Computed values

r2SCAN gives LiNbO3-type ZnGeO3 (R3c) (-0.8% (11-20) biaxial strain) a calculated smallest direct gap of 2.487 eV.